DFT results

Formula	Symmetry	Case	Theory	Calculated VBM–CBM gap [eV]	experiment
1T-SnSe₂	-	-	PBE0	1.58	band gap 1.0 eV (CdI2 type (C6), indirect)
tetragonal SrLa₄HgSe₈	I4̄	-	DFT (PBE)	0.40	-
CsAuBr3	I4/mmm	on the lattice of CsAuI3	DFT (r2SCAN)	1.34	unstrained CsAuBr3 (distorted perovskite, I4/mmm): optical gap 1.6 eV (optical reflectivity)
monoclinic SnGe₂N₄	P2₁/m	-	PBE0@PBE	3.25	-